Task: estimate the MACE-MPA-0 (machine-learned potential) result for In2Rh in Cmc21, no. 36 (+3% uniaxial deformation along [001]).
Answer: lowest zone-centre optic mode frequency (negative when imaginary) 35.16 cm-1

Q: What does GGA-PBEsol give for TiCu2Si in F-43m?
A: The lowest zone-centre optic mode frequency (negative when imaginary) is 171.1 cm-1, the electron-phonon interaction constant lambda is 0.676 and the mean free path of electrons at 300 K is 3.517 nm.

Task: estimate the GGA-PBEsol result for TlScK2I6 in R3, no. 146.
Answer: lowest zone-centre optic mode frequency (negative when imaginary) 27.83 cm-1, orientationally averaged electronic relative permittivity ε_r,∞ 4.375 and polarization-averaged long-wavelength refractive index 2.092

Q: What does r²SCAN give for ZnCa2O2ClBr in I4mm, no. 107 (keeping the Sr2ZnO2ClBr lattice)?
A: The lowest zone-centre optic mode frequency (negative when imaginary) is 67.55 cm-1, the orientationally averaged electronic relative permittivity ε_r,∞ is 3.515, the polarization-averaged long-wavelength refractive index is 1.875 and the optical anisotropy Δn (n_e − n_o) is -0.029.

Task: estimate the GGA-PBEsol result for Y2AsO2 in I4/mmm, no. 139.
Answer: lowest zone-centre optic mode frequency (negative when imaginary) 71.96 cm-1

Task: estimate the Stillinger-Weber (force field) result for Zn4S3Se in P-4m2, no. 115 (under 16 GPa).
Answer: lowest zone-centre optic mode frequency (negative when imaginary) 98.12 cm-1

Task: estimate the HISS result for Sn2YMg in I4/mmm, no. 139.
Answer: lowest zone-centre optic mode frequency (negative when imaginary) 81.88 cm-1

Q: What does SevenNet-l3i5 (machine-learned potential) give for Ni3WTi4 in P4/mmm, no. 123 (remark: doubtful: it relaxed to a cell whose proportions differ from the given one's by over 8%)?
A: The lowest zone-centre optic mode frequency (negative when imaginary) is 46.79 cm-1.

Task: estimate the PET-MAD-S 1.6 (machine-learned potential) result for Y2NBi in P4/nmm.
Answer: lowest zone-centre optic mode frequency (negative when imaginary) 50.57 cm-1

Q: What does MACE-MPA-0 (machine-learned potential) give for BeHg2CdTe4 in I-4, no. 82?
A: The lowest zone-centre optic mode frequency (negative when imaginary) is 28.50 cm-1.

Task: estimate the LDA result for Pb3Ge2Si in P3m1, no. 156.
Answer: lowest zone-centre optic mode frequency (negative when imaginary) 31.38 cm-1

Q: What does r²SCAN give for LaCa4B3O10 in Cm, no. 8 (under 10 GPa)?
A: The lowest zone-centre optic mode frequency (negative when imaginary) is 39.48 cm-1, the orientationally averaged electronic relative permittivity ε_r,∞ is 3.130 and the polarization-averaged long-wavelength refractive index is 1.769.

Q: What does vdW-DF-cx give for CdSe (cadmium(II) selenide) in Fm-3m, no. 225 (+2.4% equibiaxial strain in (110), other strain components zero)?
A: The lowest zone-centre optic mode frequency (negative when imaginary) is 69.56 cm-1.

Task: estimate the PET-OMat-S (machine-learned potential) result for beta1-AlCu3 (-1% equibiaxial strain in (111)).
Answer: lowest zone-centre optic mode frequency (negative when imaginary) 154.6 cm-1

Q: What does GGA-PBEsol give for CaCsP in P4/nmm, no. 129 (+1% equibiaxial strain in (001), other strain components zero)?
A: The lowest zone-centre optic mode frequency (negative when imaginary) is 47.26 cm-1, the orientationally averaged electronic relative permittivity ε_r,∞ is 6.023, the polarization-averaged long-wavelength refractive index is 2.454 and the optical anisotropy Δn (n_e − n_o) is -0.031.

Q: What does GGA-PBEsol give for Y6Ge3Se2S in C2/m, no. 12 (+1.5% equibiaxial strain in (001), other strain components zero)?
A: The lowest zone-centre optic mode frequency (negative when imaginary) is 96.82 cm-1.

Q: What does HSE give for Zn2HgCdTe4 in Cm, no. 8?
A: The lowest zone-centre optic mode frequency (negative when imaginary) is 27.83 cm-1.

Q: What does GGA-PBEsol give for Sc3IrGa2AlGe2 in Amm2?
A: The lowest zone-centre optic mode frequency (negative when imaginary) is 116.6 cm-1, the electron-phonon interaction constant lambda is 0.240 and the mean free path of electrons at 300 K is 8.693 nm.

Q: What does r²SCAN give for Zr8Pt2AgAu in I4/mmm (-0.8% biaxial strain in the (100) plane)?
A: The lowest zone-centre optic mode frequency (negative when imaginary) is 42.58 cm-1.

Task: estimate the PET-OMat-S (machine-learned potential) result for YLaRbKTe4 in P2/m, no. 10 (+1.6% equibiaxial strain in (001)).
Answer: lowest zone-centre optic mode frequency (negative when imaginary) 44.66 cm-1

Q: What does GGA-PBEsol give for ZnMg2O3 in P3m1, no. 156 (under 6 GPa)?
A: The lowest zone-centre optic mode frequency (negative when imaginary) is 71.41 cm-1, the mean phonon thermal conductivity κ_ph at a temperature of 300 K is 29.67 W m-1 K-1, the lattice thermal conductivity perpendicular to the c axis at 300 K is 36.62 W m-1 K-1, the c-axis component of the lattice thermal conductivity tensor at 300 K is 15.77 W m-1 K-1 and the directionally averaged lattice thermal conductivity at 300 K without isotope scattering is 31.89 W m-1 K-1.

Q: What does GGA-PBEsol give for AlRhF6 in R-3 (-3% uniaxial strain along [1-100])?
A: The lowest zone-centre optic mode frequency (negative when imaginary) is 164.8 cm-1, the orientationally averaged electronic relative permittivity ε_r,∞ is 2.980 and the polarization-averaged long-wavelength refractive index is 1.726.

Q: What does GGA-PBEsol give for Y2IrGa3 in Cm?
A: The lowest zone-centre optic mode frequency (negative when imaginary) is 89.79 cm-1, the electron-phonon interaction constant lambda is 0.585 and the mean free path of electrons at 300 K is 3.872 nm.

Task: estimate the HSE result for CoNiCu2 in P4/mmm, no. 123.
Answer: lowest zone-centre optic mode frequency (negative when imaginary) 148.1 cm-1